| crystal | space group | case | functional | remark | result |
|---|---|---|---|---|---|
| the reaction NH3* → NH2* + H* on Mo(321) precovered with 10.8 F per nm² | - | 1.11 nm² cell | rev-vdW-DF2 | not checked against measurements | reaction energy for separately adsorbed reactants and products -0.18 eV |
| CH₃N(CH₃)CH₂CH₂NCH₂ on the Al-terminated (10-11) surface of Ni₂Al₃ | - | - | rev-vdW-DF2 | - | ΔZPE of adsorption 0.05 eV; net charge of the adsorbed species by Bader analysis -1.70 e; Δφ on adsorption at 1.21 nm² per adsorbate -0.93 eV; upper end of the adsorbate's harmonic vibrational spectrum 3031 cm-1 |
| wurtzite GaN | P63mc | B on Ga's site next to interstitial N, charge 0, Cs symmetry, local vibrational mode: the 7th highest of 10, in a phonon gap | r2SCAN meta-GGA | its lab check passed, but had no case like this | Δω_harm (¹⁴N → ¹⁵N at the defect N) -4.2 cm-1; change in harmonic wavenumber when the defect's boron-11 atom is replaced by boron-10 1.7 cm-1 |
| layered hexagonal (held flat) AlN with Mg on 8.33% of the cation sites and Zr on 8.33% of the cation sites | - | clamped to the wurtzite phase's (0001) plane at +2% biaxial strain, one quasi-random Al40Mg4Zr4N48 cell | r2SCAN+rVV10 | - | mean Bader charge on Al atoms 2.52 e; mean Bader charge on Mg atoms 1.70 e; mean Bader charge on Zr atoms 2.30 e; mean Bader charge on N atoms -2.44 e |
| C-doped BAs (F-43m, 3.12% of B sites substituted, 1.1×10²¹ cm⁻³) | - | periodic neutral impurities, r2SCAN lattice of the undoped host | r2SCAN meta-GGA | not checked against measurements | mean Δa/a0 (free cell) -0.107 %; dopant lattice expansion coefficient β = (Δa/a)/N -0.94 Å^3; theoretical band gap change due to dopant-induced lattice strain alone -0.003 eV |
| bare β-Si3N4(0001) | - | C atom (in C4H9Si; bonded to 2 H and Si, and to Si of the surface; one of 3 alike) of reacted SiMe4 (split into C4H9Si (on Si) and 3 × H (on N)), coverage 0.67 per nm² | r2SCAN ΔSCF on r2SCAN+rVV10 geometries | not checked against measurements; the surface is metastable, as it has a lower form; other products may be lower | core-level C 1s binding-energy shift (relative to C bonded to 3 H and Si in gaseous SiMe4) -0.32 eV; initial-state part of the C 1s shift (relative to C bonded to 3 H and Si in gaseous SiMe4) 1.39 eV; final-state (screening) part of the C 1s shift (relative to C bonded to 3 H and Si in gaseous SiMe4) -1.71 eV |
| fluorosilicate glass (SiOF) with 7% F (modelled as Si36F8O68) | - | reaction Si-O + H2S → Si-SH + H-O of one molecule with one Si-O bond, at one 1.62 Å bond picked for a low transition state, with the attacked Si bonded to 1 F and 3 O, and the leaving O to 2 Si at an angle of 122° to the bond | r2SCAN+rVV10 | barely checked against measurements; the glass is a bond-switching model; probably about 0.2 eV too low, to judge by coupled cluster on molecules | energy of the activated complex relative to the free gas and the bare glass 1.33 eV; reaction barrier measured from the molecule's most stable state beside the bond 1.37 eV |
| decomposition of SiH₃Cl* into SiH₃* and Cl* over Si-terminated C54 TiSi₂(111) with CH₃CH(CH₃)O preadsorbed at 4.4 × 10¹⁴ cm⁻² | - | in-plane cell area 1.36 nm² | r2SCAN+rVV10//rev-vdW-DF2 | the same calculation in rev-vdW-DF2 missed its lab check on clean surfaces' barriers; the layer has a lower arrangement that the search missed; the saddle has no imaginary mode on a rigid slab; the surface itself rearranges; counts from the reactant's rearranged layer; the top may be too high, as its layer is in a higher form than the reactant's; the search may have missed a lower arrangement of the layer; further bonds break past the saddle | TS energy vs. gas-phase reactant 0.66 eV; ΔETS relative to the clean surface (gas-phase reference for both) 0.72 eV |
| ZrN | Fm-3m | under a constant hydrostatic tension of 2 GPa, in tension along [111], other stresses relaxed, stress and strain counted from the hydrostatic state | RPBE | - | Cauchy stress at 15% tensile strain 41.9 GPa; Cauchy stress at 17.5% tensile strain 48.0 GPa |
| clean CoSi₂(111) (Si-Co-Si trilayer at the surface) after uptake of 8.2 O/nm² | - | reaction O(g) → O(surface), surface area of 1.10 nm² per cell | RPBE//r2SCAN+rVV10 | not checked against measurements; a rebuilt layer, which a real surface needn't reach | mean differential reaction energy over the range from zero to this coverage -6.12 eV |
| O at an interstitial site in amorphous Ga-Zn oxide (Ga:Zn = 1:2 at. ratio) | - | site stable as a peroxide at charge 0, O coordinated by Ga (1.94 Å) and Ga (1.94 Å), its partner O by Zn (2.05 Å) and Zn (2.06 Å) | DD-PBE0 | a learned potential made the glass; not checked against measurements, and a related check on crystals missed; a single hole may be bound too weakly; one site in one model; a lower form exists; includes a lasting rearrangement of the glass | trap depth Ec − Et (-2/-1) 2.37 eV; trap level Et − Ev (-2/-1) 1.64 eV |
| Ru(C5H5)2/IrO₂(110) (clean surface) | - | coverage 0.83 × 10¹⁴ cm⁻², molecular state | r2SCAN+rVV10 | partly dissociated, with a bond stretched by over 18%; distant slab atoms move, so it may depend on the cell's size; the thin slab distorts | largest-magnitude change in C-H bond length on adsorption (signed) 0.023 Å |
| In-Zn-O in the amorphous phase (In:Zn at. ratio 2:1) | - | O atom (bonded to 2 In and 1 Zn; 3.75 Å from the defect) at interstitial H (charge -1; as a hydroxyl; nearest metals Zn at 2.4 Å, Zn at 2.7 Å, Zn at 2.7 Å, In at 2.8 Å and In at 2.9 Å) | r2SCAN meta-GGA | not checked against measurements; a learned potential made the glass; it may ionize in a larger cell; metals trap two of the electrons, and in HSE06 such forms are almost never as stable as charge +1; includes a lasting rearrangement of the glass; without the cell's charged background, about 0.2 eV higher per unit of positive charge; with the core hole its sign may differ | initial-state chemical shift of the O 1s binding energy from its mean in the defect-free film -0.33 eV; initial-state contribution to the O 1s binding energy shift, referenced to the same atom with no defect present -0.36 eV |
| In-Ga-O in the amorphous phase (In:Ga at. ratio 1:5) | - | Ga atom (bonded to 5 O at 1.86 to 2.00 Å), defect-free quenched configuration #7 | r2SCAN meta-GGA | such values missed their lab check; a learned potential made the glass; the sign means little, as η is near 1 | ⁷¹Ga C_Q -15.4 MHz; asymmetry parameter of the nuclear quadrupole interaction 0.92 |
| reconstructed OH-terminated amorphous InGaZnO₄ after substitution of OH by Br at an areal density of 5.2 nm⁻² | - | recoil ejection of GaBr from the surface, kick along the outward normal to the group GaBr as a whole with ligands that it shared with its neighbours, which has 4 Ga-O and 1 Br-In bonds to the surface and whose Ga lies 2.33 Å below the highest atom, 1.16 nm² cell at 0 K | r2SCAN molecular dynamics | not checked against measurements; may be off, as the trajectory didn't conserve energy well; it probably has to squeeze past another atom; a learned potential made the glass; the threshold for a recoil of one of its atoms alone could be quite different | threshold kick energy for the Ga to escape as GaBrO 16.5 eV |
| amorphous In-Ga-Zn oxide (In:Ga:Zn = 2:3:1) | - | O atom (bonded to 1 In and 2 Ga; to 2 In and 2 Ga without the defect; 3.60 Å from the defect) at interstitial H (charge -1; as H on metal; nearest metals In at 1.8 Å, Ga at 1.9 Å, In at 2.5 Å, Zn at 2.6 Å and In at 3.2 Å) | LAK on r2SCAN geometries | such values missed their lab check; a learned potential made the glass; usually not the lowest form at this charge | ¹⁷O quadrupole coupling constant (C_Q) 4.71 MHz |